Computed values

bare Ru(0001), Si atom (bonded to O and 3 C) of intact adsorbed SiMe3(OEt), coverage 0.99 per nm²
functional: r²SCAN+rVV10
remark: at best metastable, as a reacted form is lower
bond distance R(Si–O): 1.69 Å
shortest Si–C bond: 1.85 Å
longest Si–C bond: 1.87 Å
vertical distance above the highest heavy atom of the adsorbate-free surface: 3.5 Å

α-cristobalite SiO2(101) with 2.4 OSiMe3 and 2.4 OH per nm², surface Si atom (bonded to O and 2 C, and to F of the adsorbate; 1.5 Å below the adsorbate-free surface's top heavy atom) beside reacted F2 (split into F (on Si) and CH3F (with CH3 from the slab, with no bond to the surface)), coverage 0.61 per nm²
functional: r²SCAN+rVV10
remark: one of several forms of this termination; other products may be lower
bond distance R(Si–O): 1.65 Å
bond distance R(Si–C): 1.85 Å
Si–F(ads) bond length: 1.60 Å

Si0.5Ge0.5(100), with OH on each dimer's Si and H on its Ge, on alternate sides of the row, surface Si atom (bonded to O, Si and 2 Ge; 1.6 Å below the surface's top heavy atom; one of 2 alike)
functional: r²SCAN+rVV10
remark: one random arrangement of the alloy
bond distance R(Si–O): 1.66 Å
bond length d(Si-Si): 2.35 Å
shortest Si–Ge bond: 2.39 Å
longest Si–Ge bond: 2.46 Å

OH/H-terminated Si(100)-(2×1) (one of each per dimer, all OH on the same side of the dimer row), surface Si atom (bonded to O and 2 Si, and to O of the adsorbate; 1.4 Å below the adsorbate-free surface's top heavy atom) beside reacted acetic acid (inserted into a surface Si-Si bond), coverage 0.85 per nm²
functional: r²SCAN+rVV10
remark: other products may be lower
bond distance R(Si–O): 1.65 Å
Si-Si bond length (min): 2.33 Å
longest Si-Si bond distance: 2.37 Å
Si–O(ads) bond length: 1.66 Å